PBEsol predicts that the point defect Cuᵢ⁰ in Al₂Ga₅InN₈ (P3m1) (48-atom cell, from the pure elements) has an E_f of 4.03 eV. PBEsol gives CoNi₂Te₂(010) (Ibam) (10.4 Å film) a surface formation energy of 0.46 J m-2. HSEsol gives the point defect Cu_Ni in CaNi₂Zn₃ (P6/mmm) (1 in 12) a mean density of states in a window of roughly ±0.4 eV centred on EF of 0.362 states/eV per atom. SCAN+rVV10 predicts that Pb₂Pd₆Sc (P-62m) has an average volume per atom of 17.3 A^3/atom. r2SCAN predicts that InLa₄Zn₂(0001) (R-3m) (8.4 Å film) has a mean density of states in a window of roughly ±0.2 eV centred on EF of 1.411 states/eV per atom. r2SCAN gives the point defect Se_Te (next to 1 Cu and 2 Pd) in CuPdTe₄ (P2/m) (1 in 32) a mean density of states in a window of roughly ±0.4 eV centred on EF of 0.500 states/eV per atom. r2SCAN predicts that Ag₃Pt (R-3m) has a mean density of states in a window of roughly ±0.2 eV centred on EF of 0.322 states/eV per atom and an average Fermi velocity of 10.21 10⁵ m/s. r2SCAN gives CrRh₅(010) (Cmmm) (16.8 Å film) a mean distance to the closest neighbouring atom of 2.634 Å, a separation of the film's two opposite outermost atomic planes of 15.00 Å and a minimum nearest-neighbour distance of 2.590 Å. PBEsol predicts that the point defect Sb_Cd in CdCu₂S₂Se₂Si (C2) (1 in 4) (remark: doubtful) has a substitution energy E_sub of 2.14 eV. HSE06 predicts that AuCs₂O₄Pd(010) (Amm2) (7.8 Å film) has a computed band gap of 0.00 eV. HSE06 gives the (100) surface of LaVO4 (P4/nbm) (11.5 Å film) a mean distance to the closest neighbouring atom of 1.833 Å, a separation of the film's two opposite outermost atomic planes of 10.49 Å and a minimum nearest-neighbour distance of 1.677 Å. BEEF-vdW gives Co₅IrSc₆ (Cmmm) a net spin moment of 0.09 μB/atom. r2SCAN predicts that the point defect Al_Si in a sheet of SiTe₂ (1 in 8) has an a-axis lattice constant of 6.827 Å, a lattice parameter b of 8.633 Å, a thickness excluding van der Waals radii of 4.014 Å, a doped-site bond distance d_avg, averaged over the 4 nearest neighbours of 2.625 Å and an areal strain based on area per atom of -2.865 %. HISS predicts that Heusler Cu₂GaSc(110) (Fm-3m) (10.8 Å film) (remark: doubtful: it includes the strain energy of another functional's geometry) has a surface formation energy of 1.59 J m-2. LAK gives PbSeSn₄Te₄(100) (I4/mmm) (8.8 Å film) (remark: doubtful: it includes the strain energy of another functional's geometry) a surface formation energy of 0.09 J m-2. r2SCAN gives the point defect Nb_W (15-fold site) in B₃CoW₃ (Cmcm) (1 in 18) a substitution energy E_sub of -0.77 eV. PBEsol gives the (010) surface of Zn3Se2Te (Cc) (6.1 Å film) an electron affinity (EA) of 3.75 eV. AM05 predicts that FeTa₅(110) (P4/mmm) (9.0 Å film) has a mean density of states in a window of roughly ±0.2 eV centred on EF of 1.094 states/eV per atom, a spin polarisation in the vicinity of the Fermi level of 0.87 % and a maximum atom-resolved spin moment of 1.032 μ_B. HSE06 gives the point defect V_Te⁰ in SeSnTeZn (Cm) (36-atom cell) a computed largest Eg near the Fermi energy of 0.501 eV and a computed energy of the lowest unoccupied state relative to the highest occupied state of 0.501 eV. r2SCAN predicts that Pd4Mg3Al (Im-3m) has a bulk elastic modulus of 122 GPa. HSE06 predicts that a neutral O interstitial in MgZn2S3 (Cmc21) (48-atom cell, from the pure elements) (remark: doubtful: it includes the strain energy of another functional's geometry) has an E_f of -0.50 eV. PBEsol predicts that a (101)-oriented film of Ga₁₀La₂Pd (about 13 Å thick (on the ordered crystal's own axes), with Al for the outermost Ga) has a workfunction of 4.09 eV. HSE06 gives MgPbSSe (P2/m) a computed largest Eg near the Fermi energy of 1.208 eV and a computed energy of the lowest unoccupied state relative to the highest occupied state of 1.208 eV. BLYP predicts that a neutral Sr vacancy in Sr4TaTi3O12 (Im-3m) (40-atom cell, from the pure elements) (remark: doubtful: it includes the strain energy of another functional's geometry) has an E_f of 3.11 eV.